Computed values

## a-SiO2 (4.1 OH/nm²), reaction O-H* + Ru(tmm)(CO)3 → O-Ru(CO)3(tmm·H)* (Ru(tmm)(CO)3 = tricarbonyl(trimethylenemethane)ruthenium) at a full inhibitor layer of butylphosphonic acid (bound by BuPO3H2 + OH* → PC4H10O3* + H2O; 3.4 per nm²), less one molecule per cell,, 1.45 nm² surface unit cell, gas-phase pressure of 10 Pa
transition-state theory on r²SCAN+rVV10 results
remark: not checked against measurements; one patch of a glass that a learned potential made; the slab has a lower form; with estimated vibrations
log10(A / s⁻¹) for the reaction from the adsorbed state at 250 °C: 11.9
decadic logarithm of the rate coefficient in s⁻¹ for reaction out of the adsorbed state at 250 °C: -4.0

## clean molybdenum (110) surface, reaction [C2H5O]* + MoO2Cl2 → Cl* + [C2H5O]MoO2Cl* at a full inhibitor layer of ethanol (bound by EtOH → C2H5O* + ½ H2; 5.9 per nm²), 1.54 nm² surface unit cell, gas-phase pressure of 10 Pa
transition-state theory on r²SCAN+rVV10 results
remark: not checked against measurements; from a constrained structure, not a true saddle; the adsorbed precursor is ionized, so this holds only at about one per cell; the top may be a constrained point on the way into the layer; with estimated vibrations
log10(A / s⁻¹) for the reaction from the adsorbed state at 400 °C: 12.2
decadic logarithm of the rate coefficient in s⁻¹ for reaction out of the adsorbed state at 400 °C: 8.0

## a-Ta2O5 (4.7 OH/nm²), reaction O-H* + Ru(EtCp)(dmpd) → O-Ru(dmpd)* + EtCpH (Ru(EtCp)(dmpd) = (2,4-dimethylpentadienyl)(ethylcyclopentadienyl)ruthenium), 1.27 nm² surface unit cell, gas-phase pressure of 10 Pa
transition-state theory on r²SCAN+rVV10 results
remark: this method missed its lab check on sticking probabilities; one patch of a glass that a learned potential made; the saddle may be that of another motion; the slab has a lower form; with estimated vibrations
log10(A / s⁻¹) for the reaction from the adsorbed state at 250 °C: 14.0
decadic logarithm of the rate coefficient in s⁻¹ for reaction out of the adsorbed state at 250 °C: 0.3

## a-Al2O3 (7.2 OH/nm²), reaction MoCl5 → MoCl4* + Cl* at a full inhibitor layer of butylphosphonic acid (bound by BuPO3H2 + OH* → PC4H10O3* + H2O; 5.4 per nm²), less one molecule per cell,, 1.11 nm² surface unit cell, gas-phase pressure of 10 Pa
transition-state theory on r²SCAN+rVV10 results
remark: not checked against measurements; an unconfirmed saddle; one patch of a glass that a learned potential made; the reference layer relaxed to a lower form; the slab has a lower form; with estimated vibrations
log10(A / s⁻¹) for the reaction from the adsorbed state at 400 °C: 13.2
decadic logarithm of the rate coefficient in s⁻¹ for reaction out of the adsorbed state at 400 °C: -2.8

## model native oxide of Cu: Cu2O(100), bridging OH coverage 5.6 per nm², reaction O-H* + MoO2Br2 → O-MoOBr2(OH)*, 1.43 nm² surface unit cell, gas-phase pressure of 10 Pa
transition-state theory on r²SCAN+rVV10 results
remark: this method missed its lab check on sticking probabilities; an electron probably moves on adsorption; with estimated vibrations
log10(A / s⁻¹) for the reaction from the adsorbed state at 250 °C: 12.8
decadic logarithm of the rate coefficient in s⁻¹ for reaction out of the adsorbed state at 250 °C: 2.2

## clean tungsten (110) surface, reaction Mo(CO)6 → Mo(CO)5* + CO* at a full inhibitor layer of hexanethiol (bound by HexSH → C6H13S* + ½ H2; 6.1 per nm²), 1.48 nm² surface unit cell, gas-phase pressure of 10 Pa
transition-state theory on r²SCAN+rVV10 results
remark: not checked against measurements; from a constrained structure, not a true saddle; other bonds change too; the inhibitors move aside, over an unknown barrier; the top may be a constrained point on the way into the layer; with estimated vibrations
log10(A / s⁻¹) for the reaction from the adsorbed state at 250 °C: 10.0
decadic logarithm of the rate coefficient in s⁻¹ for reaction out of the adsorbed state at 250 °C: -15.3

## clean copper (111) surface, reaction Ru(tmm)(CO)3 → Ru(CO)3* + tmm* (Ru(tmm)(CO)3 = tricarbonyl(trimethylenemethane)ruthenium) at a full inhibitor layer of butanethiol (bound by BuSH → C4H9S* + ½ H2; 6.1 per nm²), 1.48 nm² surface unit cell, gas-phase pressure of 10 Pa
transition-state theory on r²SCAN+rVV10 results
remark: not checked against measurements; a surface atom is drawn up, over an unknown barrier; from a constrained structure, not a true saddle; its electronic state is in doubt; with estimated vibrations
log10(A / s⁻¹) for the reaction from the adsorbed state at 250 °C: 13.3
decadic logarithm of the rate coefficient in s⁻¹ for reaction out of the adsorbed state at 250 °C: -33.9

## amorphous Si2N2O (1.7 NH2/nm², 3.4 OH/nm², 3.4 NH/nm²), reaction N-H* + AsH3 → N-AsH2* + H2, 1.18 nm² surface unit cell, gas-phase pressure of 10 Pa
transition-state theory on r²SCAN+rVV10 results
remark: this method missed its lab check on sticking probabilities; its edge-sharing tetrahedra may be unusually reactive; one patch of a glass that a learned potential made; the slab has a lower form; with estimated vibrations
log10(A / s⁻¹) for the reaction from the adsorbed state at 250 °C: 11.4
decadic logarithm of the rate coefficient in s⁻¹ for reaction out of the adsorbed state at 250 °C: -10.2

## amorphous Si3N4 with 4.3 NH2 and 4.3 NH per nm², reaction Mo(CO)6 → MoC6O6(NH2)* (in which the surface's Si-N bond parts, with what it took from the surface in brackets) at a full inhibitor layer of acetylacetone (enol) (bound by Hacac + NH2* → C5H7O2* + NH3; 3.4 per nm²), less one molecule per cell,, 1.16 nm² cell, gas at 10 Pa
transition-state theory on r²SCAN+rVV10 results
remark: not checked against measurements; an unconfirmed saddle; its edge-sharing tetrahedra may be unusually reactive; one patch of a glass that a learned potential made; the slab has a lower form; with estimated vibrations
log10(A / s⁻¹) for the reaction from the adsorbed state at 250 °C: 12.2
decadic logarithm of the rate coefficient in s⁻¹ for reaction out of the adsorbed state at 250 °C: -3.4

## clean ruthenium (0001) surface, reaction Hf(NMe2)4 → Hf(NMe2)3* + NMe2* (Hf(NMe2)4 = tetrakis(dimethylamido)hafnium) at a full inhibitor layer of bis(dimethylamino)dimethylsilane (bound by SiMe2(NMe2)2 → SiC6H17N2* + ½ H2; 1.9 per nm²), 1.57 nm² surface unit cell, gas-phase pressure of 10 Pa
transition-state theory on r²SCAN+rVV10 results
remark: not checked against measurements; from a constrained structure, not a true saddle; the inhibitors move aside, over an unknown barrier; with estimated vibrations
log10(A / s⁻¹) for the reaction from the adsorbed state at 250 °C: 8.6
decadic logarithm of the rate coefficient in s⁻¹ for reaction out of the adsorbed state at 250 °C: -14.4

## bare TiN(100), reaction [C4H9S]* + Ru(tmm)(CO)3 → [C4H9S]Ru(tmm)(CO)2* + CO (Ru(tmm)(CO)3 = tricarbonyl(trimethylenemethane)ruthenium) at a full inhibitor layer of butanethiol (bound by BuSH → C4H9S* + ½ H2; 5.6 per nm²), less one molecule per cell,, 1.78 nm² cell, gas at 10 Pa
transition-state theory on r²SCAN+rVV10 results
remark: not checked against measurements; from a constrained structure, not a true saddle; the reference layer relaxed to a lower form; with estimated vibrations
log10(A / s⁻¹) for the reaction from the adsorbed state at 250 °C: 11.3
decadic logarithm of the rate coefficient in s⁻¹ for reaction out of the adsorbed state at 250 °C: -19.1

## a-TiO2 (4.1 OH/nm²), reaction O-[C4H12NSi]* + MoO2Cl2 → O-MoOCl2(O[C4H12NSi])* at a full inhibitor layer of bis(dimethylamino)dimethylsilane (bound by SiMe2(NMe2)2 + H* → SiC4H12N* + C2H7N; 2.0 per nm²), 1.46 nm² surface unit cell, gas-phase pressure of 10 Pa
transition-state theory on r²SCAN+rVV10 results
remark: not checked against measurements; one patch of a glass that a learned potential made; with estimated vibrations
log10(A / s⁻¹) for the reaction from the adsorbed state at 400 °C: 12.2
decadic logarithm of the rate coefficient in s⁻¹ for reaction out of the adsorbed state at 400 °C: 3.7

## a-InGaZnO4 (6.9 OH/nm²), reaction O-[C3H9Si]* + Ru(EtCp)2 → O-Ru(EtCp)* + [C3H9Si]EtCp (Ru(EtCp)2 = bis(ethylcyclopentadienyl)ruthenium) at a full inhibitor layer of (dimethylamino)trimethylsilane (bound by SiMe3(NMe2) + H* → SiC3H9* + C2H7N; 3.4 per nm²), less one molecule per cell,, 1.16 nm² surface unit cell, gas-phase pressure of 10 Pa
transition-state theory on r²SCAN+rVV10 results
remark: not checked against measurements; from a constrained structure, not a true saddle; one patch of a glass that a learned potential made; the slab has a lower form; with estimated vibrations
log10(A / s⁻¹) for the reaction from the adsorbed state at 250 °C: 12.7
decadic logarithm of the rate coefficient in s⁻¹ for reaction out of the adsorbed state at 250 °C: -44.5

## amorphous WO3 with 4.1 OH/nm² (model of the native oxide on W), reaction O-[C5H13O2Si]* + Ru(EtCp)2 → O-Ru(EtCp)* + [C5H13O2Si]EtCp (Ru(EtCp)2 = bis(ethylcyclopentadienyl)ruthenium) at a full inhibitor layer of trimethoxy(propyl)silane (bound by Si(nPr)(OMe)3 + H* → SiC5H13O2* + CH4O; 2.0 per nm²), 1.46 nm² surface unit cell, gas-phase pressure of 10 Pa
transition-state theory on r²SCAN+rVV10 results
remark: not checked against measurements; a structure isn't fully relaxed; from a constrained structure, not a true saddle; one patch of a glass that a learned potential made; with estimated vibrations
log10(A / s⁻¹) for the reaction from the adsorbed state at 250 °C: 13.2
decadic logarithm of the rate coefficient in s⁻¹ for reaction out of the adsorbed state at 250 °C: -43.4

## amorphous HfO2 with 6.7 OH per nm², reaction [C4H9S]* + Hf(NEtMe)4 → NEtMe* + [C4H9S]Hf(NEtMe)3 (Hf(NEtMe)4 = tetrakis(ethylmethylamido)hafnium) at a full inhibitor layer of butanethiol (bound by BuSH + OH* → C4H9S* + H2O; 3.3 per nm²), 1.19 nm² cell, gas at 10 Pa
transition-state theory on r²SCAN+rVV10 results
remark: not checked against measurements; from a constrained structure, not a true saddle; one patch of a glass that a learned potential made; with estimated vibrations
log10(A / s⁻¹) for the reaction from the adsorbed state at 250 °C: 9.4
decadic logarithm of the rate coefficient in s⁻¹ for reaction out of the adsorbed state at 250 °C: -0.3